DFT results

MgSnP14 [Pnma] was studied in r²SCAN, where its bulk modulus (K) equals 18.0 GPa.
Within HSE, Rb2CoF5 [Pmmm] is found to have a calculated VBM–CBM gap of 4.10 eV.
Within r²SCAN shifted to the HSE06 gap, α-Sr2P2O7 is found to have a photon energy at which the direct absorption coefficient reaches 1 μm⁻¹ of 8.02 eV, a calculated onset energy in excess of the band gap Eg of 1.03 eV, a photon energy at which the direct absorption coefficient reaches 10 μm⁻¹ of 9.09 eV, a direct absorption coefficient at 589 nm of 0.00 per μm and a η_max of an ideal 0.5 μm thick solar cell (direct transitions only) of 0.0 %.
Na4SiS4 [P-421c] was studied in r²SCAN, where its nearest-neighbour Si–S distance equals 2.14 Å and its nearest-neighbour Na–S distance equals 2.77 Å.
YSc3Rh [Pmmn] was studied in r²SCAN, where its elastic constant C44 equals 24.7 GPa, its elastic constant C55 equals 11.5 GPa and its elastic constant C66 equals 29.2 GPa.
Within r²SCAN, Ba2MnNpS6 [C2/m] is found to have a nearest-neighbour Mn–S distance of 2.45 Å, a nearest-neighbour Np–S distance of 2.55 Å and a nearest-neighbour Ba–S distance of 3.18 Å.
BaSr2Sb2 [P-3m1] was studied in r²SCAN+rVV10, where its mean net atomic charge of Ba from Bader analysis equals 1.33 e, its mean net atomic charge of Sr from Bader analysis equals 1.37 e and its mean net atomic charge of Sb from Bader analysis equals -2.04 e.
Within r²SCAN, Ti3Co4Sn [P4/mmm] is found to have a titanium 3d density of states at the Fermi energy per eV per titanium atom of 0.65, a cobalt 3d density of states at the Fermi energy per eV per cobalt atom of 0.15, a tin 5s density of states at the Fermi energy per eV per tin atom of 0.010 and a tin 5p density of states at the Fermi energy per eV per tin atom of 0.10.